Simulation summary

1. FeRu in Pm-3m: PBEsol magnetic moment 0.00 μB per atom
2. CoPtPdMn in Pmmm, -2.4% uniaxial strain along [010], other dimensions held: LDA magnetic moment 0.00 μB per atom